Calculated properties

Crystal	Symmetry	Case	Theory	Electron affinity [eV]	experiment
chalcopyrite CGSe (110)	-	film thickness 5.9 Å	PBEsol	4.76	CuGaSe2 (I-42d): electron affinity = 4 eV
rock-salt rubidium fluoride (001)	Fm-3m, cubic	film thickness 11.5 Å	PBE	0.83	-
Ge3H	-	2D sheet, Br-terminated in place of the outermost H	WC	5.16	-
1T-hafnium(IV) selenide	P-3m1, trigonal	2D sheet, 2 monolayers	LDA	5.20	-
α-elemental tin (001)	-	H-capped slab of thickness 13.1 Å	PBE	4.38	-
monoclinic ordered Sn0.25Ge0.75Te (010)	Cm, monoclinic	film thickness 6.3 Å	MS2	4.37	-
WSSe	P-3m1	sheet, 2 layers	PBE	3.29	-
Li2Bi2Se3S	Imm2	(100) surface, 8.4 Å film	LDA	4.37	-
monoclinic ordered AsSbS1.5Te1.5 (010)	C2/m, monoclinic	film thickness 6.0 Å	PBE	4.70	-
tetragonal ordered Sn0.5Ge0.5O2 (110)	I41md, tetragonal	film thickness 9.4 Å	PBE+D3	6.69	-
tetragonal Na4MgTe2Cl2 (100)	I4/mmm, tetragonal	film thickness 8.8 Å	PBE	3.09	-
monoclinic zinc tin trioxide (ZnSnO3)	C2/m, monoclinic	(001) face, film thickness 5.8 Å	LDA	5.92	-